Computed values

gaseous VHEt3, name: triethylhydridovanadium / ωB97X-D3(BJ) / center-to-ligand V-H separation: 1.666 Å / minimum center–ligand bond length r(V–C): 1.984 Å / longest V(center)–C(ligand) distance: 2.006 Å / minimum bond angle θ(C–V–C): 98 degrees / largest angle subtended at V by two C atoms: 112 degrees / min ∠C-V-H: 110 degrees